When orthorhombic Ca3GeN [Pnma] is calculated with r²SCAN+rVV10, the current spin polarization (I_maj − I_min)/(I_maj + I_min) is 0.0 %, the root mean square Fermi velocity is 6.48 10⁵ m/s, the smallest principal value of the plasma frequency tensor is 0.30 eV, the ρ × λ is 51.1 10⁻¹⁶ Ω m², the product of bulk resistivity and mean free path along the most favourable axis is 18.4 10⁻¹⁶ Ω m² and the max. plasma freq. is 5.09 eV.